DFT (r2SCAN) run on cubic TaC in Fm-3m, I bound to the C vacancy, I next to 6 Ta and 12 C (remark: rough, from a coarse k-mesh) finished: relaxation volume = 22.1 Å³
r2SCAN+rVV10//rev-vdW-DF2 run on Al(CH3) adsorbed on Rh(100) (remark: the same calculation in rev-vdW-DF2 missed its lab check) finished: formation energy (against Al(s), CH4(g) and H2(g)) = -1.86 eV
ωB97M-V/SMD//B3LYP-D4 run on the aqueous cleavage of the Si-O bond of Si(OH)3-OB(OH)3⁻ (a cluster model of borosilicate glass) by two HF, 3 further explicit waters, etchant at 1 mol/L, its parts already together, associative path (remark: this method missed its lab check) finished: electronic energy of the reactant complex relative to the separated reactants = -89.6 kJ/mol, electronic energy of the first transition state relative to the separated reactants (Si-F forms) = -52.3 kJ/mol, electronic energy of the first intermediate relative to the separated reactants (adduct) = -59.3 kJ/mol, electronic energy of the second transition state relative to the separated reactants (H transfer) = -37.5 kJ/mol, electronic energy of the second intermediate relative to the separated reactants (adduct) = -79.6 kJ/mol, electronic energy of the third transition state relative to the separated reactants (Si-O breaks) = -78.1 kJ/mol
HSE06-D3(BJ)//r2SCAN+rVV10 run on GaN(10-10), with one NH2 on each top Ga and one H on each top N, reaction N-H* + InMe3 → N-InMe2* + CH4 (first ligand exchange), 0.99 nm² cell finished: calculated gap of the thin slab with its surface states (before the step) = 3.57 eV, highest occupied level of the slab (before the step, relative to vacuum) = -5.72 eV, lowest unoccupied level of the slab (before the step, relative to vacuum) = -2.15 eV, calculated gap of the thin slab with its surface states (at the transition state) = 2.19 eV, calculated gap of the thin slab with its surface states (after the step, with any gaseous product gone) = 2.96 eV, highest occupied level of the slab (after the step, with any gaseous product gone, relative to vacuum) = -5.71 eV
r2SCAN+rVV10 run on hydroxylated α-Al2O3(1-102), with 4.1 terminal OH and 4.1 bridging OH per nm², after adsorbing 6.6 HF per nm², 1.22 nm² cell (remark: a rebuilt layer, which a real surface needn't reach; the starting surface has a lower form) finished: mean Bader charge before the modification (surface O bonded to 1 H of the added atoms) = -1.58 e, mean Bader charge after the modification (surface O bonded to 1 H of the added atoms) = -1.45 e, mean length of the intact back bonds to Al before the modification (surface O bonded to 1 H of the added atoms) = 1.853 Å, mean length of the intact back bonds to Al after the modification (surface O bonded to 1 H of the added atoms) = 1.982 Å
DFT (r2SCAN) run on orthorhombic IrSi in Pnma, Ga-for-Ir substitution (GaIr) (remark: not checked against measurements) finished: solution energy (against bulk Ga and bulk Ir) = 1.18 eV
DFT (r2SCAN) run on an extra Pt atom in amorphous Ti38B25N37, relaxed from the largest voids, mean over sites (remark: a learned potential made the glass) finished: Bader charge of Pt (at rest) = -0.78 e, Bader volume of Pt (at rest) = 20.0 Å³, magnetic moment of Pt (at rest) = 0 μB, distance from Pt to its nearest atom (at rest) = 2.14 Å
DD-RSH-CAM run on tetragonal BaTiO3 in P4mm, Li on Ba's site (remark: the perfect host is probably unstable at 0 K) finished: distance from the Li atom to its nearest neighbour, O (charge +1) = 1.95 Å, displacement of the Li atom from the lattice site (charge +1) = 0.91 Å, distance from the Li atom to its nearest neighbour, O (charge -1) = 2.06 Å, displacement of the Li atom from the lattice site (charge -1) = 1.17 Å
DFT (r2SCAN) run on an O vacancy holding one H in amorphous In-Ge oxide (In:Ge = 5:1), charge -1, with H bonded to In at 1.84 Å, In at 2.06 Å, and 2.67 Å from the nearest O (remark: a learned potential made the glass; this method's wavenumbers just missed their lab check) finished: highest harmonic wavenumber of H = 1359 cm-1, Bader charge of H = -0.47 e
hybrid DFT (HSE06) run on 1T-HfS2, Ni-for-Hf substitution (NiHf) (remark: less sure for a partly filled d or f shell; a charge may not be stable; this method missed its lab check) finished: transition level above valence band (0/-1) = 0.50 eV, transition level below conduction band (0/-1) = 1.37 eV, transition level above valence band (-1/-2) = 0.66 eV, transition level below conduction band (-1/-2) = 1.20 eV
HSE06-D3(BJ)//r2SCAN+rVV10 run on fluorinated (-111) surface of monoclinic ZrO2 with 18.0 F atoms per nm², reaction Zr* + 4 F* + THF(g) → Zr vacancy + ZrF4(THF)(g) at a top Zr atom (originally bonded to 6 F; already out on the surface, 6.4 Å from its lattice site), in a rebuilt form of the surface, 1.33 nm² cell (remark: not checked against measurements; the surface has many rebuilt forms, and lower ones may exist; the surface is metastable, as it has a lower form) finished: overall reaction energy per atom removed = 1.53 eV
PBEsol ΔSCF on HSE06 geometries run on amorphous ZrO2 on amorphous Al2O3, O atom (bonded to 3 Zr at 2.05 to 2.11 Å; 2.3 Å from the defect's centre; 1.6 Å into the amorphous ZrO2 from the interface) at an O vacancy (charge -1; spin moment 1 μB; 1.9 Å into the amorphous ZrO2 from the interface) in a stack (remark: atoms' shifts narrowly missed their lab check; one small model of the interface) finished: initial-state part of the O 1s shift (relative to the same atom without the defect) = -0.01 eV, final-state (screening) part of the O 1s shift (relative to the same atom without the defect) = -0.23 eV